First-principles data

Task: estimate the DFT-r2SCAN result for near-interfacial V_O defect with one S atom added, a-HfO2 on a-InGa3Zn2O8 (0.7 Å into the amorphous InGa3Zn2O8 from interface 1) (remark: one site in one model; shallow levels aren't counted; includes a wider rearrangement of the stack; a more oxidized form may be more stable).
Answer: stable charge state at the VBM of amorphous InGa3Zn2O8 6 e

Q: What does TASK give for In on Al's site near the interface of amorphous Al2O3 on amorphous InGa3Zn2O8 (2.3 Å into the amorphous Al2O3 from interface 2, at a site bonded to 4 O) (remark: one site in one model; shallow levels aren't counted)?
A: The stable charge state at the VBM of amorphous InGa3Zn2O8 is 2 e and the q at E_F = E_CBM of amorphous InGa3Zn2O8 is 0.00 e.